DFT results

formula	space group	case	method	remark	substitution energy [eV]
MgAu5As	P4/mmm	Ni substituting for Au (10-fold site), 1 in 20	hybrid DFT (HSE06)	doubtful: it includes the strain energy of another functional's geometry	-0.1
Rb3NiO2	P42/mnm	Co substituting for Ni (Co_Ni), substitution level 1/4	r²SCAN+rVV10	-	-0.3
Pt4AgTe8	I-4m2	P substituting for Te (P_Te) (4-fold site), substitution level 1/16	OFR2	doubtful: it includes the strain energy of another functional's geometry	0.1
MgSc6Ir5	C2/m	Rh substituting for Ir (Rh_Ir) (site 1 of 3), substitution level 1/10	r²SCAN+rVV10	-	0.2